First-principles data

LiMnSe2 in P-3m1 / r²SCAN / V/N: 19.0 Å³/atom
Rh2NiLu3 in P4/mmm, No. 123 / r²SCAN / V/N: 18.2 Å³/atom
Ra2Ba2O7 in Pmma, No. 51 / HSE / V/N: 18.6 Å³/atom
AlRuLi2 in F-43m, No. 216 / r²SCAN / V/N: 13.2 Å³/atom
SrBeF4 in I41/amd / r²SCAN / V/N: 13.7 Å³/atom
Zr3Sc7Cs3S15 in Cm, No. 8 / r²SCAN / V/N: 24.4 Å³/atom
GdKF4 in Pnma, No. 62 / r²SCAN / V/N: 14.4 Å³/atom
HfLaO3F in Cc, No. 9 / r²SCAN / V/N: 14.3 Å³/atom
BaCa3Te2Se2 in P4/nmm / r²SCAN+rVV10 / V/N: 31.6 Å³/atom
Ga4AuNa3Si8O24 in P2, No. 3 / r²SCAN / V/N: 10.6 Å³/atom
Zr10Mg9LiN20 in I-4, No. 82 / r²SCAN / V/N: 11.4 Å³/atom
AgLaSb2 in P4/nmm, No. 129 / r²SCAN / V/N: 26.9 Å³/atom
Au3CuY3NaSi4 in P63/mmc, No. 194 / GGA-PBEsol / V/N: 19.7 Å³/atom
Hf9RbN10 in P63/mmc, No. 194 / r²SCAN / V/N: 12.4 Å³/atom
W8Hf in I4/mmm, No. 139 / r²SCAN / V/N: 16.3 Å³/atom
Ti6Cu8O3 in P-3 / r²SCAN / V/N: 11.9 Å³/atom